Calculations on an N atom (in C6H19N3Sb; bonded to 2 C and Sb) of reacted Sb(NMe2)3 (turned into C6H19N3Sb (with H from the slab, on O)) on α-cristobalite SiO2(101) slab with single (Q3) silanols at a coverage of 4.9 nm⁻² (areal coverage of 0.61 per square nanometer) with HSE06 ΔSCF on r²SCAN+rVV10 geometries (remark: not checked against measurements; other products may be lower; less sure, as electrons probably drifted into a level that the hole pulls down) yield a core-level N 1s binding-energy shift (relative to N bonded to 2 C and Sb in gaseous Sb(NMe2)3) of -0.06 eV.

Calculations on an Al atom (in CH3Al; bonded to C, and to 3 F of the surface) of reacted AlMe3 (split into CH3Al (on F) and C2H6 (with no bond to the surface)) on fluorinated m-HfO2(-111) slab with 18.3 F atoms per nm² of surface (areal coverage of 0.76 per square nanometer) with r²SCAN ΔSCF on r²SCAN+rVV10 geometries (remark: its lab check passed, but had no case like this; the surface is metastable, as it has a lower form; its calibration, in a metal, may not carry over; other products may be lower) yield a core-level Al 2p3/2 binding energy (from the vacuum level of the adsorbate-free surface, calibrated to one measured line) of 82.49 eV.